Simulation summary

Within HSE06, Ag_Hf in monoclinic HfO2 (charge 0, spin 1/2, about C1 symmetry, nucleus: Hf with 7 O at 2.04 to 2.26 Å, 2.1 Å from the atom with the most spin) (remark: the isotropic part lacks core polarization) is found to have an A_iso(¹⁷⁷Hf) of -19.6 MHz and a ¹⁷⁷Hf anisotropic hyperfine parameter b (A∥ = a + 2b) of -0.83 MHz.
Within r2SCAN+rVV10, the etch step *AlCl + Cl2(g) → *AlCl-Cl + Cl (on 1 Al), where Cl is shared with Al (Cl2 splitting its Cl-Cl bond; once the site has reacted with 1 Cl2) on clean (10-10) facet of AlN (0.93 nm² slab model) is found to have a highest occupied level of the slab relative to the vacuum level before reaction of -6.11 eV and an energy of the lowest unoccupied state of the initial slab, referenced to vacuum of -3.40 eV.
Within transition-state theory on RPBE with r2SCAN+rVV10's prefactor, an Al adatom on Mo(211) (remark: the same calculation in r2SCAN+rVV10 missed its lab check on barriers) is found to have a hopping rate per path in the second easiest direction at 25 °C of 8.3e-16 s⁻¹, a hopping rate per path in the second easiest direction at 100 °C of 3.5e-10 s⁻¹, a hopping rate per path in the second easiest direction at 250 °C of 0.00092 s⁻¹ and a hopping rate per path in the second easiest direction at 400 °C of 3.3 s⁻¹.
Within HSE06 ΔSCF on r2SCAN+rVV10 geometries, a C atom (in C4H10Ga; bonded to 3 H and C; one of 2 alike) of reacted GaEt3 (split into C4H10Ga (on Ge) and C2H5 (on Si)) on bare Si0.5Ge0.5(100), with buckled dimers (p(2×2)) (coverage 0.82 per nm²) (remark: its lab check passed, but had no case like this; one random arrangement of the alloy; other products may be lower) is found to have an E_B(C 1s) (adsorbate-free surface E_vac = 0, calibrated to one experimental line) of 289.49 eV.
Within LAK on r2SCAN geometries, an In atom (bonded to 5 O; to 6 O without the defect; 2.47 Å from the defect) at an O vacancy (charge 0; the missing O was bonded to 4 In; nearest metals In at 1.5 Å, In at 2.2 Å, In at 2.2 Å, In at 2.5 Å and In at 3.7 Å) in indium gallium oxide (amorphous, 3 In per 1 Ga) (remark: such values missed their lab check, which had only other elements; a learned potential made the glass) is found to have a ¹¹⁵In quadrupolar coupling constant C_Q of 271 MHz.
A Si atom (bonded to 1 O at 1.66 Å and 3 Si at 2.32 to 2.35 Å; 4.3 Å from the defect's centre; 1.1 Å into the Si from the interface) at interstitial H (charge -1; 2.6 Å into the Si from the interface) in a stack of SiO2 film on the Si(110) substrate was studied in HSE06 ΔSCF (remark: atoms' shifts narrowly missed their lab check; one small model of the interface; the frozen core made Si's shifts 12% too large in test molecules), where its Si 2p binding energy shift with respect to the same atom without the defect equals -0.47 eV.
Within HSE06 on r2SCAN geometries, a Ga atom (bonded to 4 O; 3.51 Å from the defect) at an O vacancy (charge +2; the missing O was bonded to 4 Ga; nearest metals Ga at 2.0 Å, Ga at 2.1 Å, Ga at 2.5 Å, Ga at 2.7 Å and Ga at 3.1 Å) in amorphous Ga2O3 (remark: such values missed their lab check; a learned potential made the glass) is found to have a nuclear quadrupole coupling constant C_Q of ⁷¹Ga of -16.3 MHz.
Vacancy on the C sublattice at the Si core of the 90° Shockley partial in the basal plane of hexagonal SiC (P63mc) (4H polytype, Burgers vector 1/3⟨1-100⟩, line along ⟨11-20⟩, glide plane (0001), core structure: glide set, with the single-period reconstruction, one defect per 12.3 Å of line) was studied in HSE06 on r2SCAN geometries (remark: not checked against measurements), where its +1/0 charge-state transition energy in the bulk crystal, away from the dislocation, referenced to the bulk valence band edge equals 1.73 eV, its 0/-1 charge-state transition energy in the bulk crystal, away from the dislocation, referenced to the bulk valence band edge equals 2.73 eV and its -1/-2 charge-state transition energy in the bulk crystal, away from the dislocation, referenced to the bulk valence band edge equals 2.74 eV.
A Ga atom (bonded to 4 O at 1.84 to 1.90 Å) in amorphous indium gallium zinc oxide with an atomic ratio of In:Ga:Zn = 1:3:6 (melt-quench model no. 8, without defects) was studied in LAK on r2SCAN geometries (remark: such values missed their lab check; a learned potential made the glass), where its nuclear quadrupole coupling constant C_Q of ⁷¹Ga equals 20.5 MHz.
Substitutional Zr (Au site) at the 1/2⟨110⟩ dislocation of edge character in cubic Au (Fm-3m) (dislocation with b = 1/2⟨110⟩ lying along ⟨112⟩ in the (111) slip plane, defect–image distance 10.0 Å along the line) was studied in RPBE on PBEsol geometries (remark: the same calculation in r2SCAN missed its lab check in other metals), where its binding energy to the dislocation (positive = attractive) equals 0.06 eV.
Within r2SCAN on r2SCAN+rVV10 geometries, the adsorbed product of the step BCl3 → BCl2* + Cl* on clean W(110) surface (surface coverage 0.88 nm⁻²) (remark: the product may have lower forms) is found to have a work function with the adsorbate present of 4.62 eV.
Within r2SCAN, V_Ge in rutile GeO2 (P42/mnm) (total magnetic moment 2 μB for q = 0 and 1 μB for q = -1) (remark: the same atoms are lower as another defect; the spin is unsure) is found to have a mass-weighted structural difference ΔQ = (Σ m_i ΔR_i²)^½ between charge states 0 and -1 of 1.82 amu^½ Å and a ΔR_max between charge states 0 and -1 of 0.13 Å.
The C_S–W_Mo pair in 2H-MoS2 (2H polytype, at the measured lattice, charge -1, Cs symmetry, local vibrational mode: the highest of 3, mainly a stretch of W-C) was studied in HSE06, where its harmonic wavenumber ν̃ equals 626 cm^-1.
Within LDA, perovskite BaZrO3 with 2 Nb for Zr and 1 Ba vacancy in 8 formula units (lowest arrangement found, stress-free, space group R-3m, pseudocubic axes a ≤ b ≤ c, single domain at 0 K and fixed strain) (remark: the same calculation in r2SCAN+rVV10 missed its lab check) is found to have an orientationally averaged static dielectric constant of 74.4, a static ε_r (E ∥ a) of 74.4, a static dielectric constant along b of 74.4 and a static permittivity ε_c of 74.4.
Within HSE06, Ag on Ti's site in tetragonal SrTiO3 (I4/mcm) (charge 0, spin 1/2, about C1 symmetry, nucleus: O with 1 Ti at 1.87 Å, 1 Ag at 2.10 Å and 3 Sr at 2.57 to 2.78 Å, 2.1 Å from the atom with the most spin) (remark: this charge is never the stable one; some of the distortion may be the host's own) is found to have an a_iso(¹⁷O) of -86.1 MHz, a ¹⁷O dipolar hyperfine coupling T (A∥ = a_iso + 2T) of -34.7 MHz, an electric quadrupole interaction constant eQV_zz/h of O-17 of -5.15 MHz, a nuclear quadrupole coupling asymmetry η of 0.05, a spin density integrated over the atom's Voronoi cell of 0.211 electrons and a s contribution to the site's PAW-sphere spin magnetisation of 0.012 electrons.
Within harmonic transition-state theory on RPBE//rev-vdW-DF2, the O-transfer step from adsorbed CHCO to the Ir(100) surface, CHCO* → CHC* + O* is found to have a log10 of the forward rate constant in s⁻¹ at 200 °C of -6.1, a log10 of the forward rate constant in s⁻¹ at 300 °C of -2.9, a log10 of the forward rate constant in s⁻¹ at 400 °C of -0.6 and a log10(k_rev/s⁻¹) at 300 °C, per site at unit coverages of -0.9.
interstitial H near the interface of Hf0.5Zr0.5O2/SiO2 on Si(001) (2.3 Å into a-Hf0.5Zr0.5O2 from interface 2 (first SiO2-Hf0.5Zr0.5O2 interface), bonded to 1 O for q = +1, to 2 Hf for q = -1) was studied in r2SCAN (remark: one site in one model; one charge is only metastable; includes a wider rearrangement of the stack; the H stays a proton, with its electrons on the stack's own atoms; the same calculation in HSE06 missed its lab check), where its E(0/-1) − E_V, with E_V of Si equals -0.25 eV.
the dissociation of adsorbed CH3CHC into adsorbed CH2CHC and H on Si/Ti-terminated C54 TiSi2(131) (a < b < c setting) was studied in harmonic transition-state theory on rev-vdW-DF2 (remark: this method missed its lab check on barriers), where its log10 of the forward rate constant in s⁻¹ at 200 °C equals 10.3, its log10 of the forward rate constant in s⁻¹ at 300 °C equals 10.7, its log10 of the forward rate constant in s⁻¹ at 400 °C equals 10.9 and its log10(k_rev/s⁻¹) at 300 °C, per site at unit coverages equals 10.6.
An O atom (in CH2O2; bonded to H and C) of reacted HCOOH (inserted into a surface Si-Si bond) on dimerized Si(100) (2×1) fully covered by NH2/H pairs, one per dimer, with the NH2 groups in line along one side of the row (surface coverage 0.85 nm⁻²) was studied in r2SCAN ΔSCF on r2SCAN+rVV10 geometries (remark: not checked against measurements; other products may be lower), where its O 1s core-level shift (CLS) from the O with H and C as bonded neighbors in an isolated HCOOH molecule equals -3.94 eV, its initial-state O 1s core-level shift vs. O bonded to H and C in gas-phase HCOOH equals -1.35 eV and its O 1s CLS final-state component relative to gas-phase HCOOH O bound to H and C equals -2.59 eV.
Within HSE06, Rh_Sn in rutile SnO2 (P42/mnm) (charge +1, spin 1, about D2h symmetry, nucleus: Sn with 6 O at 2.06 to 2.08 Å, 5.87 Å from the atom with the most spin, mean of 4 alike) is found to have a spin density integrated over the atom's Voronoi cell of 0.000 electrons.
Within PBEsol on r2SCAN geometries, Si on Hf's site (2.0 Å into the orthorhombic Hf0.5Zr0.5O2 from the electrode's outer plane that the polarization points towards; nearest its centre are Si at 0.0 Å, O at 1.7 Å and O at 1.8 Å) in a stack of orthorhombic Hf0.5Zr0.5O2 thin film between (111)-oriented TiN electrodes, with 5.6 additional oxygen atoms per square nanometer (remark: atoms' shifts narrowly missed their lab check; one small model of the interface; the oxide has a head-to-head domain wall; includes a wider rearrangement of the stack; atoms move off their sites) is found to have an initial-state contribution to the defect-induced O 1s binding-energy shift of an atom 3.0 Å from the defect's center of -0.88 eV, an initial-state O 1s core-level shift (CLS) in binding energy due to the defect for a single atom at 3.1 Å from its centre (lower in value of 2 inequivalent sites there) of -0.36 eV, a defect-induced ΔE_B(O 1s) (initial state, one atom 3.1 Å from the defect center, higher of 2 distinct values there) of -0.22 eV, an initial-state O 1s core-level shift (CLS) in binding energy due to the defect for a single atom at 3.3 Å from its centre (lower in value of 2 inequivalent sites there) of -0.71 eV, a defect-induced ΔE_B(O 1s) (initial state, one atom 3.3 Å from the defect center, higher of 2 distinct values there) of -0.12 eV and an initial-state contribution to the defect-induced N 1s binding-energy shift of an atom 3.4 Å from the defect's center of 0.00 eV.
Hf-doped wurtzite Al0.75Sc0.25N with Hf on 6.25% of cation sites and charge-compensating vacancies on 2.08% of cation sites (biaxially strained (+1%) (0001) film, single Al32Sc12Hf3N48 SQS, coherent polarization reversal through the layered hexagonal phase) was studied in LDA (remark: the same calculation in r2SCAN+rVV10 missed its lab check; real films switch at far lower fields), where its ideal coercive field from the steepest point of the switching energy profile, forward equals 12.8 MV/cm and its intrinsic coercive field from the maximum slope of the switching path, backward equals 11.8 MV/cm.
Migration of the Cl interstitial in hexagonal Ti (P63/mmc) (highest TS for 3D diffusion, Cl coordination: 6 Ti, off-lattice host Ti) was studied in r2SCAN (remark: rough, from a coarse k-mesh), where its V_rel equals 20.1 Å³.
V-substituted beta-Ga2O3 (C2/m, Ga-site fraction 1.67%, dopant concentration 6.3×10²⁰ cm⁻³) (neutral impurity under periodic boundary conditions, site surrounded by 6 O, cell held at the undoped r2SCAN lattice, without spin-orbit coupling) was studied in TASK on r2SCAN geometries (remark: not checked against measurements), where its calculated mean energy of the second-lowest majority-spin V d gap level relative to the VBM equals 2.64 eV, its calculated bottom of the second-lowest majority-spin V d level in the gap (above the valence band edge) equals 2.64 eV, its calculated top of the second-lowest majority-spin V d level in the gap (above the valence band edge) equals 2.65 eV, its occupation of the second-lowest majority-spin V d level in the band gap equals 100 % and its share on V of the second-lowest majority-spin V d level in the gap equals 86 %.
Interstitial Ag in MgZnO2 (Pmc21) (an ordered alloy) was studied in G0W0 from r2SCAN + r2SCAN relaxation energies (remark: a lower state may be missing; less sure for a partly filled d or f shell; an unsure finite-size correction; the host's gap may be too narrow; not converged with the cell's size; not checked against measurements), where its double donor level (+1/+2) above E_v equals 0.19 eV.
Within r2SCAN, an O vacancy near the interface of SiO2 on Si0.75Ge0.25(001) strained to Si (0.1 Å into the amorphous SiO2 from interface 1, total charge 0, reaction: Si-Si + NH3 → Si-NH2 + H-Si) (remark: one path at one site in one model; the bonds that change differ from those named; only H's modes are counted, with one too many at the saddle; not checked against measurements) is found to have a zero-point vibrational energy (ZPVE) correction to the forward barrier height, with H of -0.090 eV, a zero-point energy contribution to the forward reaction barrier for deuterium of -0.064 eV, a zero-point energy correction to the reverse barrier for hydrogen of 0.018 eV, a ΔZPE‡_rev (D) of 0.013 eV, a reaction ZPE change, products minus reactants, with ¹H of -0.108 eV and a zero-point energy contribution to ΔE of reaction, with deuterium of -0.076 eV.
substitutional W at a top-layer Al site of the Al-terminated NiAl(100) surface was studied in BEEF-vdW on rescaled rev-vdW-DF2 geometries (remark: the same calculation in rev-vdW-DF2 missed its lab check on pure metals), where its segregation energy E_seg with respect to the same type of site at a depth of 5.7 Å (negative if this site is favoured) equals 0.10 eV.
Within r2SCAN+rVV10, the band of the Si-O stretch of O bonded to Hf and Si (mixed with the bend of OH bonded to Hf and Si; Si-O stretch of OH bonded to Si; the lower in wavenumber of 2 such; one mode per cell) at the reacting site before the step O-H* + (O)2HfCl2* → (O)3HfCl* + HCl (earlier: HfCl4 binds at O-H and loses Cl as HCl, then the grafted group loses Cl as HCl to another O-H) on amorphous SiO2 with 4.1 OH per nm² (1.5 nm² cell) (remark: not checked against measurements; one small patch, and a learned potential made the glass) is found to have an integrated IR absorption intensity per cell, polarised along the surface normal of 13 km/mol.
H on Se's site in MgZnSe2 (P-4m2) (an ordered alloy, in the growth that favours it most, with chemical potentials relative to the elements of -0.71 eV for H and -1.66 eV for Se) was studied in r2SCAN+rVV10 with HSE06 band edges (remark: not checked against measurements), where its formation energy (charge +1, Fermi level at VBM) equals 0.48 eV, its formation energy (charge -1, Fermi level at VBM) equals 5.31 eV, its formation energy (charge -2, Fermi level at VBM) equals 9.04 eV and its energy of defect formation with the Fermi level at the gap centre equals 1.96 eV.
Within r2SCAN-D4/SMD//B3LYP-D4, the HF2⁻-induced splitting of the Si–Si linkage in SiF3-SiH3 (a molecular model of silicon) in water with NH4⁺ present (reactants plus 3 explicit H2O, preformed etchant complex conc. 1 M, associative mechanism, alt. to lowest path found) (remark: this method missed its lab check) is found to have a largest free energy barrier at 25 °C measured from the reactants or any preceding minimum of 61.2 kJ/mol.
Within CCSD(T)//ωB97X-D3(BJ), the gas-phase silylation WOCl4 + Si2Cl6 → WO(SiCl3)Cl3 + SiCl4 (remark: not checked against measurements) is found to have an enthalpy change of the reaction at 298 K of -21.7 kJ/mol.
Within all-electron r2SCAN ΔSCF on r2SCAN+rVV10 geometries, a C atom (bonded to 2 H and 2 C; one of 2 alike) of gaseous pyrrolidine (isolated molecule) is found to have a C 1s BE shift from C with 4 bonded H neighbors in CH4 vapor of -0.41 eV.